{"formula": "zinc-blende GaAs", "sg": "F-43m", "case": "Pt on Ga's site, charge +1, spin 1, about Cs symmetry, nucleus: As with 4 Ga at 2.45 to 2.46 Å, 6.2 Å from the atom with the most spin, mean of 2 alike, the higher in isotropic coupling's size of 2 such", "xc": "hybrid DFT (HSE06)", "remark": "the ground state is unsure; sensitive to the k-mesh; the isotropic part lacks core polarization; in a test radical the isotropic part was over 25% off the all-electron value", "smallest-magnitude principal value of the ⁷⁵As hyperfine tensor [MHz]": 17.3, "⁷⁵As A-tensor principal value (second largest in magnitude) [MHz]": 17.8, "⁷⁵As principal hyperfine coupling constant of largest magnitude [MHz]": 31.9}